We ran RPBE on r²SCAN geometries on one impact of a neutral 14.3 eV Xe atom on bare Pt(111) slab (polar angle of incidence 45°, impact parameters of 1.40 Å and 1.12 Å with respect to two first-layer Pt atoms, surface temperature 0 K, evaluated when the force on the projectile peaks) (remark: not checked against measurements; one trajectory, not a mean) and found that its E_pot − E_pot(slab at rest, projectile at ∞) is 6.39 eV.

We ran r²SCAN+rVV10 on r²SCAN geometries on one impact of a neutral 15 eV Ar atom on Cl-terminated Si(100)-(2×1) (one Cl per dimer atom) (incident along the normal, aimed at a point 0.1 Å from the highest Si atom, on a line that passes 0.75 Å from Cl 1.9 Å above the top and 0.10 Å from Si at the top, slab at 0 K, at the moment of the greatest force on the projectile) (remark: not checked against measurements; one trajectory, not a mean) and found that its E_pot − E_pot(slab at rest, projectile at ∞) is 6.82 eV.